Simulation summary

formula	space group	system	theory	remark	result
gas-phase reaction CH3NC(CH3)NCO → CH3NCCH2 + NHCO	-	-	optB88-vdW//ωB97M-V	the same calculation in ωB97M-V missed its lab check on main-group barriers	ΔH‡ at 298 K for one step 161.7 kJ mol⁻¹
sandwich of non-crystalline Al2O3 between TaN(001) slabs (oxygen content raised by 4.8 atoms per nm²)	-	interstitial O (3.3 Å into the electrode from the electrode's outer plane; nearest its centre are O at 0.0 Å, Ta at 2.0 Å and Ta at 2.0 Å) in a stack	PBEsol on r2SCAN geometries	atoms' shifts narrowly missed their lab check; one small model of the interface; the stack has a lower, rebuilt form; includes a wider rearrangement of the stack	defect-induced N 1s BE shift in the initial-state approximation (one atom, 3.4 Å from the defect center) 0.06 eV; initial-state contribution to the defect-induced Ta 4f binding-energy shift ΔE_B of an individual atom 3.4 Å from the defect center (algebraically lower of 2 distinct shifts at that distance) -0.22 eV; change in Ta 4f binding energy on introducing the defect (initial-state model, single atom, higher in value of 2 kinds of site 3.4 Å from the defect centre) 0.01 eV; initial-state contribution to the defect-induced Ta 4f binding-energy shift ΔE_B of an individual atom 3.5 Å from the defect center (algebraically lower of 2 distinct shifts at that distance) -0.11 eV; change in Ta 4f binding energy on introducing the defect (initial-state model, single atom, higher in value of 2 kinds of site 3.5 Å from the defect centre) 0.20 eV; defect-induced N 1s BE shift in the initial-state approximation (one atom, 3.5 Å from the defect center) -0.14 eV
aqueous [Cr(NH3)(OH)(H2O)4]²⁺ ion	-	octahedral, quartet	ωB97M-V/SMD//B3LYP-D4 with no outer waters	-	Cr partial atomic charge (IAO) 1.55 e; intrinsic atomic orbital charge on the ammonia ligand 0.27 e; hydroxide ligand IAO charge -0.55 e; IAO group charge averaged over the water ligands 0.18 e; most positive IAO partial charge among the hydrogen atoms 0.448 e; atomic spin population of chromium 2.93
NbH3Cp2 adsorbed on Si-terminated NbSi2(10-12)	-	-	r2SCAN+rVV10//rev-vdW-DF2	the same calculation in rev-vdW-DF2 missed its lab check on binding energies	Gibbs adsorption energy within the harmonic approximation at 200 °C and 10 Pa -0.29 eV; Gibbs adsorption energy within the harmonic approximation at 300 °C and 10 Pa -0.02 eV; Gibbs adsorption energy within the harmonic approximation at 400 °C and 10 Pa 0.26 eV
gas-phase reaction SnMe3(Me-amd) → SnMe2(Me-amd) + Me	-	Me-amd: N,N'-dimethylacetamidinato	a collision-limit estimate on ωB97M-V//PBE0-D3(BJ)	not checked against measurements	log10 k_∞ (s⁻¹), upper bound, 200 °C -12.6; log10 k_∞ (s⁻¹), upper bound, 300 °C -7.1; log10 k_∞ (s⁻¹), upper bound, 400 °C -3.2
SiH3(NMe2) adsorbed on a free monolayer of MoS2	-	coverage 0.72 per nm², intact	r2SCAN+rVV10	-	net QTAIM charge of the adsorbate 0.02 e; adsorption-induced vacuum level shift -0.17 eV
a-Al2O3 with a surface OH coverage of 7.2 per nm²	-	reaction C3H9Si* + H2O → C3H10OSi + H* at a full inhibitor layer of (dimethylamino)trimethylsilane (bound by SiMe3(NMe2) + H* → SiC3H9* + C2H7N; 2.7 per nm²), 1.11 nm² cell	rev-vdW-DF2//r2SCAN+rVV10	r2SCAN+rVV10 missed its lab check on layers' densities and losses; a higher saddle may lie on the way; a lower path may exist; one patch of a glass that a learned potential made; the slab has a lower form	reaction barrier from the adsorbed state 1.67 eV; energy of the transition state with respect to the separated reactants 0.93 eV
Zr4NiP	P4/mcc	r2SCAN structure	r2SCAN + Boltzmann transport with a constant mean free path	this method missed its lab check; the bands' parts of the mean Hall coefficient nearly cancel, so unequal scattering could change even its sign	low-field ordinary Hall constant at 295 K for a field applied along the a direction (positive if hole-like) 3.93 ×10⁻¹⁰ m³/C; R_H (ordinary, B → 0, B ∥ c, T = 295 K, negative if electron-like) -4.67 ×10⁻¹⁰ m³/C; orientation-averaged normal Hall coefficient at 295 K (low field, negative for n-type conduction) 1.06 ×10⁻¹⁰ m³/C
amorphous Si3N4 with 4.3 NH2 and 4.3 NH per nm²	-	etch step (*N)2SiF2 + HF(g) → (*N)SiF3 + *NH (HF breaking the Si-N back bond; once the site has reacted with 1 HF; the site also has a dative bond to *NH), at the Si that starts bonded to F at 1.64, F at 1.68, N at 1.86, N at 1.96 and N at 1.97 Å, whose 1.86 Å bond breaks, 1.16 nm² cell	rev-vdW-DF2//r2SCAN+rVV10	not checked against measurements; its edge-sharing tetrahedra may be unusually reactive; one patch of a glass that a learned potential made; one site of one small amorphous model; the surface is metastable, as it has a lower form	product energy relative to the separated reactants -0.65 eV
hexagonal AlSrSi	P-6m2	-	PBEsol + Boltzmann transport with electron-phonon scattering	the same calculation in r2SCAN missed its lab check on Hall coefficients for a constant mean free path; the functionals disagree on the Hall coefficient's sign	low-field ordinary Hall constant at 295 K for a field applied along the a direction (positive if hole-like) 1.05 ×10⁻¹⁰ m³/C; R_H (ordinary, B → 0, B ∥ c, T = 295 K, negative if electron-like) -2.42 ×10⁻¹⁰ m³/C; orientation-averaged normal Hall coefficient at 295 K (low field, negative for n-type conduction) -0.105 ×10⁻¹⁰ m³/C
loss of one H atom from adsorbed CH2CHCHCHCHCHCC to the Cu(111) surface, leaving CHCHCHCHCHCHCC* and H*	-	-	rev-vdW-DF2	-	TS C···H distance (bond cleavage) 1.77 Å; imaginary frequency of the transition state (magnitude, rigid slab) 1031 cm⁻¹; Q_ads^TS (Bader, net) -1.18 e; zero-point energy contribution to the forward activation barrier -0.20 eV
alpha-quartz silica	P3221	H_i-P_Si associate, charge -1, spin 1/2, about C1 symmetry, nucleus: O with 1 Si at 1.59 Å and 1 P at 1.72 Å, 1.72 Å from the atom with the most spin	HSE06 hybrid DFT	this charge is never the stable one	oxygen-17 hyperfine interaction tensor eigenvalue closest to zero -61.3 MHz; principal component of A(¹⁷O) with the second-largest magnitude -61.6 MHz; principal component of A(¹⁷O) with the largest absolute value -90.8 MHz; core-polarisation term of the isotropic ¹⁷O HFCC 6.29 MHz
gas-phase reaction MoHF5 → MoF4 + HF	-	-	transition-state theory on ωB97M(2)//PBE0-D3(BJ)	not checked against measurements; the products need a change of spin	common logarithm of the unimolecular rate coefficient in the high-pressure limit (s⁻¹), 200 °C 6.0; common logarithm of the unimolecular rate coefficient in the high-pressure limit (s⁻¹), 300 °C 7.3; common logarithm of the unimolecular rate coefficient in the high-pressure limit (s⁻¹), 400 °C 8.3
bare W(110)	-	reaction HfCp(NMe2)3 → C11H22HfN3* + H* (by C-H scission; HfCp(NMe2)3 = (cyclopentadienyl)tris(dimethylamido)hafnium) at a full inhibitor layer of C6H6 (bound by C6H6 → C6H5* + ½ H2; 2.7 per nm²), 1.48 nm² cell	rev-vdW-DF2//r2SCAN+rVV10	not checked against measurements; a product has no bond to the surface, and might desorb	ΔE_rxn (separated reactants → adsorbed products) 0.28 eV
orthorhombic NiSi (nickel monosilicide)	Pnma	freestanding 0.83 nm (010) film, 5 atomic layers	r2SCAN meta-GGA	-	Fermi-level DOS per atom 0.317 states/(eV atom)
gas-phase abstraction pathway from MoO2I2 + SiCl3 to MoO2I + SiCl3I	-	-	transition-state theory with Eckart tunneling on ωB97M-V//ωB97X-D3(BJ)	not checked against measurements; part of the path wasn't followed, so the barrier may be higher; overstated, as the saddle lies below the reactants	log10 k at 100 °C (high-pressure limit, k in cm³ molecule⁻¹ s⁻¹) -15.1; log10 k at 200 °C (high-pressure limit, k in cm³ molecule⁻¹ s⁻¹) -15.1; log10 k at 300 °C (high-pressure limit, k in cm³ molecule⁻¹ s⁻¹) -15.1; log10 k at 400 °C (high-pressure limit, k in cm³ molecule⁻¹ s⁻¹) -15.1